Simulation summary

Within r2SCAN with spin–orbit coupling + Boltzmann transport with a constant mean free path, Li₂Pt (space group P6/mmm) (after r2SCAN structural relaxation) (remark: the same calculation in r2SCAN missed its lab check; the lattice has imaginary phonons at 295 K in one or more functionals; so anisotropic that a polycrystal's value can lie far from the mean) is found to have a Hall carrier density at 295 K from the absolute value of the average Hall coefficient of 2.23 ×10²² cm⁻³ and a Hall mobility per nm of mean free path at 295 K of 2.02 cm2/V·s.
Within LAK on r2SCAN geometries, an O atom (bonded to 3 In; 3.34 Å from the defect) at an O vacancy holding one H (charge +1; as H on metal; the missing O was bonded to 2 In, 1 Ga and 1 Zn; nearest metals Ga at 2.0 Å, In at 2.0 Å, In at 2.5 Å, Zn at 2.8 Å and Zn at 3.5 Å) in a-InGaZnO₄ (low density, 4.75 g/cc) (remark: such values missed their lab check; a learned potential made the glass) is found to have a ¹⁷O NMR quadrupolar coupling parameter C_Q of 5.29 MHz.
Within PBEsol (partly with r2SCAN force constants) + T-matrix and Boltzmann transport, Sb on the Mg site in periclase (magnesium oxide) (q = +1, n_def = 1 × 10²⁰ cm⁻³, no scattering by free carriers) (remark: the same calculation in r2SCAN missed its lab check on dopants that give free carriers; the defect's scattering is probably a little low) is found to have a mean phonon-defect scattering rate τ⁻¹ at a frequency of 2 THz of 2.3 ns⁻¹, a mean phonon-defect scattering rate τ⁻¹ at a frequency of 3 THz of 27 ns⁻¹, a mean phonon-defect scattering rate τ⁻¹ at a frequency of 4 THz of 370 ns⁻¹, a mean phonon-defect scattering rate τ⁻¹ at a frequency of 6 THz of 130 ns⁻¹, a mean phonon-defect scattering rate τ⁻¹ at a frequency of 8 THz of 140 ns⁻¹ and a mean phonon-defect scattering rate τ⁻¹ at a frequency of 12 THz of 200 ns⁻¹.
the gas-phase reaction SnMe3(O2CH) → SnHMe3 + CO2 was studied in ωB97M(2)//PBE0-D3(BJ) (remark: not checked against measurements), where its reaction enthalpy at 298 K equals 48.4 kJ/mol.
NHNH* → 2 NH* on Cu(111) was studied in RPBE//rev-vdW-DF2, where its reaction barrier measured from the adsorbed reactant equals 0.86 eV and its saddle-point energy with respect to the gaseous reactant equals 0.77 eV.
the gas-phase dissociative ionization e⁻ + CH2FI → CH2F⁺ + I + 2 e⁻ was studied in ωB97M-V//ωB97X-D3(BJ), where its thermodynamic threshold energy at 0 K equals 11.15 eV.
Within r2SCAN-D4//ωB97X-D3(BJ), the gas-phase dissociative ionization e⁻ + POBr3 → PBr3 + O⁺ + 2 e⁻ (remark: not checked against measurements) is found to have a thermodynamic threshold energy at 0 K of 18.88 eV.
An O atom (bonded to 1 Ga and 3 Zn; 3.61 Å from the defect) at interstitial H (charge -1; as a hydroxyl; nearest metals Ga at 2.2 Å, Ga at 2.4 Å, Zn at 2.4 Å, Zn at 2.6 Å and Zn at 2.7 Å) in non-crystalline Ga-Zn oxide of metal composition Ga:Zn = 1:1 was studied in r2SCAN meta-GGA (remark: such values missed their lab check; a learned potential made the glass; metals trap two of the electrons, and in HSE06 such forms are almost never as stable as charge +1; includes a lasting rearrangement of the glass), where its ¹⁷O NMR quadrupolar coupling parameter C_Q equals -2.58 MHz and its ηQ equals 0.73.
Within rev-vdW-DF2, the bond-breaking step that turns adsorbed CH₃CHO into adsorbed CH₃CO plus hydrogen adatom on Al/Co-terminated CoAl(110) is found to have a breaking C-H bond distance at the TS of 1.47 Å, a magnitude of the imaginary vibrational wavenumber at the saddle point, slab kept rigid of 507 cm⁻¹ and a transition-state net Bader charge of the adsorbate of -1.02 e.
Within r2SCAN with spin–orbit coupling + Boltzmann transport with a constant mean free path, CaIr₂B₂ (space group Fddd) (relaxed using the r2SCAN functional, a the shortest axis and c the longest) (remark: the same calculation in r2SCAN missed its lab check; the mean Hall coefficient's sign depends on the scattering that is assumed; so anisotropic that a polycrystal's value can lie far from the mean) is found to have an ordinary RH (B ∥ a, B → 0, 295 K) of 20.0 ×10⁻¹⁰ m³/C, a 295 K ordinary Hall coeff. (low field, B along b, − for electrons, + for holes) of 10.8 ×10⁻¹⁰ m³/C, a low-field ordinary Hall coeff. (295 K, B ∥ c, n-type negative) of -10.5 ×10⁻¹⁰ m³/C and an ordinary Hall coefficient R0 in the weak-field limit at 295 K, averaged over directions (negative for electron-like carriers) of 6.75 ×10⁻¹⁰ m³/C.
an extra Al atom in hydrogenated amorphous silicon carbonitride (SiCN:H) with 21% H (charge +2, mean over cells' lowest sites) was studied in r2SCAN meta-GGA (remark: this method missed its lab check; the glass is a bond-switching model; the guest binds to a flaw of the glass in some cells; charge or spin leaves the guest in some cells), where its separation of the aluminum atom from its closest neighbor equals 1.71 Å.
the gas-phase dissociative ionization e⁻ + VCl3(SMe) → VCl2(SMe) + Cl⁺ + 2 e⁻ was studied in ωB97M-V//ωB97X-D3(BJ) (remark: not checked against measurements), where its thermodynamic threshold energy at 0 K equals 16.12 eV.
antipolar orthorhombic (Pbca) ZrO2 with Al on 6.25% of the cation sites, Ga on 6.25% of the cation sites and compensating vacancies on 3.12% of the O sites (stress-free, one quasi-random Zr28Al2Ga2O62 cell) was studied in HSE06 on r2SCAN+rVV10 geometries (remark: not checked against measurements; the polar phase is strongly distorted), where its highest occupied level relative to that of the polar Pca2_1 phase, aligned at the anions equals 0.02 eV and its conduction band edge relative to that of the polar Pca21 phase, with levels aligned at the anions equals -0.10 eV.
Within HSE06-D3(BJ), the band of the bend of NH bonded to two Si (mixed with the antisymmetric Si-N stretch of NH bonded to two Si; 6 modes per cell) on (101̄0) surface of β-Si₃N₄ bearing 4.5 NH₂ and 4.5 NH per square nanometer (cell covering 1.3 square nanometres) (remark: such values missed their lab check in r2SCAN+rVV10) is found to have a harmonic band position averaged over modes with intensities as weights of 1178 cm⁻¹.
Within optB86b-vdW, 2L-PtSe₂ (antiparallel, AbC AcB → AbC BaC sliding) (strain: +2% biaxial, stacking order: bottom → top, anions: uppercase) (remark: not checked against measurements; sensitive to the choice of valence shells) is found to have a layer-layer binding energy of 25.48 meV/Å^2, a barrier height along the sliding path of 33.12 meV per unit cell, an area-normalised energy barrier to interlayer sliding of 2.671 meV/Å^2 and a maximum interlayer shear stress of 618 MPa.
Within ωB97M-V/SMD//B3LYP-D4 with no outer waters, the reaction [Cu(C₆H₄O₂)(H₂O)₂] + C₆H₄O₂²⁻ ⇌ [Cu(C₆H₄O₂)₂]²⁻ + 2 H₂O in aqueous solution (ligand, in any protonation state: catecholate) (remark: this method missed its lab check; the method's mean absolute error on like measurements is 8.1 log units; a ligand is largely a radical, so the oxidation state is only formal) is found to have a log10 of the stability constant at 25 °C of 28.2 and a ΔG°_rxn(25 °C) of -160.7 kJ/mol.
CH₃CHCH* → CH₃CCH* + H* on the Si-terminated Mo₃Si(110) surface was studied in rev-vdW-DF2, where its breaking C-H bond distance at the TS equals 1.66 Å, its magnitude of the imaginary vibrational wavenumber at the saddle point, slab kept rigid equals 764 cm⁻¹, its transition-state net Bader charge of the adsorbate equals -1.25 e and its ZPE(TS) − ZPE(reactant state) equals -0.17 eV.
the aqueous cleavage of the Si-H bond of SiH(SiH3)2-H (a cluster model of silicon) by water (helped by F⁻) (with 3 extra explicit water molecules and 1 M etchant, via an associative route) was studied in PBE0-D3(BJ)/SMD//B3LYP-D4 (remark: this method missed its lab check), where its G_rel of the reactant complex (RC) at 25 °C, with the infinitely separated reactants set to zero equals 32.8 kJ/mol, its Gibbs activation energy ΔG‡ of TS1 measured from the separate reactants (2 H transfers with formation of the Si-O bond, 25 °C) equals 94.1 kJ/mol, its Gibbs free energy change for forming the intermediate adduct from the separated reactants at 25 °C equals 95.2 kJ/mol, its G_TS2 − ΣG(isolated reactants) at 25 °C (cleavage of the Si–H bond accompanied by 2 H transfers) equals 103.5 kJ/mol and its G_rel of the product complex (25 °C, reference: infinitely separated reactants) equals -17.2 kJ/mol.
the gas-phase dissociative ionization e⁻ + Mo(NtBu)Br2 → Mo(NtBu)Br + Br⁺ + 2 e⁻ was studied in PBE0-D3(BJ)//ωB97X-D3(BJ) (remark: not checked against measurements), where its thermodynamic threshold energy at 0 K equals 15.39 eV.
Within B2GP-PLYP-D3(BJ)//ωB97X-D3(BJ), the gas-phase dissociation Rh(CO)(CNMe) → Rh(CO) + CNMe (CNMe: methyl isocyanide) (remark: not checked against measurements) is found to have a 0 K bond dissociation energy of 1.92 eV.
Within LDA on r2SCAN+rVV10 geometries, a freestanding (110)-oriented tetragonal Hf₀.₅Zr₀.₅O₂ (P42/nmc) thin film with a thickness of 6 cation layers (orientation given in the axes of a 3.6 × 3.6 × 5.2 Å cell, Hf planes alternating with Zr planes, 1 H₂O per surface, in-plane cell area 26 Å²) (remark: not checked against measurements; it may have no barrier to the lower form; sensitive to the arrangement of H; only metastable) is found to have an absolute value of the vacuum-level discontinuity across the film of 0.02 eV.
An O atom (neighbours Ga at 1.85 Å (which has 3 O), Zn at 1.97 Å (4 O), Zn at 2.03 Å (4 O), Zn at 2.20 Å (5 O); 2.97 Å from the defect) at an O vacancy (charge +1; the missing O was bonded to 1 Ga and 3 Zn; nearest metals Ga at 1.5 Å, Zn at 1.9 Å, Zn at 2.2 Å, Zn at 2.3 Å and Zn at 3.4 Å) in non-crystalline Ga-Zn oxide of metal composition Ga:Zn = 1:5 was studied in HSE06 on r2SCAN geometries (remark: a learned potential made the glass; this form is never the stable one in HSE06), where its l = 0 component of the spin population in the atom's PAW augmentation sphere equals 0.003 electrons and its l = 1 projected spin population in the atom's PAW augmentation sphere equals 0.071 electrons.
Mo(C6H6)2 adsorbed on a full inhibitor layer of (dimethylamino)trimethylsilane (bound by SiMe3(NMe2) + H* → SiC3H9* + C2H7N; 2.8 per nm²), less one molecule per cell, on a-SiO₂ (4.1 OH/nm²) (cell footprint 1.45 nm²) was studied in transition-state theory on ωB97M-V//r2SCAN+rVV10 (remark: not checked against measurements; a structure isn't fully relaxed; one patch of a glass that a learned potential made; the slab has a lower form; with estimated vibrations), where its Arrhenius activation energy Ea,des for desorption of the intact molecule, T = 250 °C equals 0.69 eV, its common logarithm of k_des in s⁻¹ for the molecularly adsorbed species leaving intact at 150 °C equals 8.2, its common logarithm of k_des in s⁻¹ for the molecularly adsorbed species leaving intact at 250 °C equals 9.8 and its common logarithm of k_des in s⁻¹ for the molecularly adsorbed species leaving intact at 350 °C equals 10.9.
the aqueous equilibrium [WO(C6H6O7)(OH)2] ⇌ [WO2(C6H6O7)(OH)]⁻ + H⁺ (ligand, in any protonation state: citrate) was studied in ωB97M-V/SMD//B3LYP-D4 with 12 explicit outer waters (remark: this method missed its lab check; the method's mean absolute error on like measurements is 1.6 log units), where its dissociation constant (pKa, 25 °C) equals 0.0 and its ΔG°_rxn(25 °C) equals -0.3 kJ/mol.